DFT results

We ran r2SCAN+rVV10 on brucite (H2MgO2) and found that its net moment is 0.00 μB/atom.

When CaCuSb (space group P4/nmm) is calculated with r2SCAN+rVV10, the net moment is 0.00 μB/atom.

We ran r2SCAN+rVV10 on tetragonal BaRuSbSc2 (space group I4/mmm) and found that its net moment is 0.00 μB/atom.

When cubic RuSeTe (space group P213) is calculated with r2SCAN+rVV10, the net moment is 0.00 μB/atom.